First-principles data

Compound	Symmetry	Case	Method	Remark	Result
reaction Co(tmeda)* → Co(CH3N(CH2)CH2CH2N(CH3)CH3)* + H* on Si-terminated CoSi2(111)	-	tmeda: tetramethylethylenediamine	RPBE//rev-vdW-DF2	this method puts whole depositions too far uphill	reaction energy for separately adsorbed reactants and products 0.20 eV
Si	-	Fe_i defect, at the global minimum of its migration energy profile	PBEsol	the same calculation in r2SCAN missed its lab check	triply degenerate eigenvalue of the elastic dipole tensor (q = 0, > 0 for dilatation of the crystal) -1.0 eV
surface-hydroxylated α-Al2O3(0001) with bridge-bonded OH at an areal density of 15.3 nm⁻²	-	band of the O-H stretch of hydrogen-bonded OH bonded to two Al and Hf (the lower in wavenumber of 2 such; one mode per cell) at the reacting site after the step O-HfCl3* + H2O → O-HfCl2(OH)* + HCl (earlier: HfCl4 binds at O-H and loses Cl as HCl), 1.4 nm² surface cell	r2SCAN+rVV10	such values missed their lab check in r2SCAN+rVV10; the product may have lower forms; rough for a hydrogen-bonded group	anharmonic wavenumber ν̃_anh (Morse approximation) 3151 cm-1
TiN	Fm-3m	unsupported 2.33-nm-thick nanosheet with (100) faces, made, 11 ML thick	r2SCAN	not checked against measurements	energy per atom relative to the bulk crystal at 0 K 0.074 eV/atom; effective surface energy γ_eff at 0 K (excess energy per nominal area) 1.46 J m⁻²
IrNb	Pmma	structure optimized with r2SCAN, axes chosen so that a > c > b	r2SCAN + Boltzmann transport with a constant mean free path	this method missed its lab check	apparent carrier density 1/(e·abs(⟨RH⟩)) at 295 K 7.54 ×10²² cm⁻³; Hall mobility at 295 K normalized to a 1 nm mean free path 0.995 cm²/(V s)
dried a-SiO2 slab with a free OH coverage of 1.4 nm⁻² and strained Si exposed at the surface	-	Ga atom (in C2H6Ga; bonded to 2 C, and to O of the surface) of reacted GaMe3 (split into C2H6Ga (on O) and CH3 (on Si)), θ = 0.69 nm⁻²	PBEsol ΔSCF on r2SCAN+rVV10 geometries	its lab check passed, but had no case like this; one small patch, and a learned potential made the glass; the surface is metastable, as it has a lower form; its calibration, in a metal, may not carry over; other products may be lower	binding energy Eb of the gallium 2p3/2 level with respect to the vacuum level of the surface without adsorbates (calibrated to one measured line) 1123.50 eV
polar o-phase (Pca21) ZrO2 (111) film with 5 layers of metal ions and vacuum on both sides	-	polar axis along c, 1 H2O adsorbed on each surface per 46 Å² cell	one-shot HSE06 on r2SCAN+rVV10 orbitals and geometries	the same calculation in r2SCAN+rVV10 missed its lab check; includes the effect of the field from its faces' net charge; it may have no barrier to the lower form; only metastable	adsorption energy per H2O relative to the bare film (negative if favorable) -1.417 eV
amorphous WO3, OH coverage 4.1 nm⁻² (native WOx model)	-	reaction O-[C3H9Si]* + Hf(NMe2)4 → O-Hf(NMe2)3* + [C3H9Si]NMe2 (Hf(NMe2)4 = tetrakis(dimethylamido)hafnium) at a full inhibitor layer of (dimethylamino)trimethylsilane (bound by SiMe3(NMe2) + H* → SiC3H9* + C2H7N; 2.7 per nm²), A = 1.46 nm², P = 10 Pa	transition-state theory on rev-vdW-DF2//r2SCAN+rVV10	not checked against measurements; a lower path may exist; a surface atom is drawn up, over an unknown barrier; an unconfirmed saddle; one patch of a glass that a learned potential made; with estimated vibrations	Arrhenius parameter Ea for the rate constant from the adsorbed state at 250 °C 2.45 eV; log10 of the rate constant from the adsorbed state in s⁻¹ at 250 °C -14.1; log10 of the reverse rate constant in s⁻¹ at 250 °C 1.6; log10 of the reaction probability per impingement at T = 250 °C -28.8
Ti in place of one Si atom in the top plane of the Si-terminated hexagonal MoSi2(10-11) surface	-	-	rev-vdW-DF2	this method missed its lab check on pure metals	Ti_Si defect formation energy with chemical potentials from solid Ti and solid Si 0.01 eV; energy of the impurity at this site relative to the same kind of site 4.5 Å deep (negative means more stable here) -0.48 eV
Sc/Mo co-substituted anatase TiO2 with 2 Sc and 1 Mo on the Ti sublattice per 16 f.u.	-	lowest-energy arrangement identified, zero stress, space group P-4m2, ideal anatase cell setting with a ≤ b	PBEsol	not checked against measurements	lattice parameter a 3.792 angstrom; b 3.792 angstrom; lattice constant c 9.693 angstrom; unit-cell volume per formula unit (V/Z) 34.84 Å^3
amorphous In-Ga-Zn oxide (In:Ga:Zn = 5:1:6)	-	O atom (bonded to 3 In and 1 Zn at 2.00 to 2.27 Å), defect-free, quenched sample 1	r2SCAN	such values missed their lab check; a learned potential made the glass	¹⁷O QCC (C_Q) 1.75 MHz; asymmetry ηQ of the quadrupole coupling tensor 0.54
acetylacetonate adsorbed on Ir(111)	-	1.03 nm² cell, acac: acetylacetonate	RPBE//rev-vdW-DF2	not checked against measurements; at best metastable in rev-vdW-DF2; a forced packing, past saturation	ΔEf per adsorbate at θ = 4.8 nm⁻² (ref. CH4(g), H2O(g), H2(g)) 8.45 eV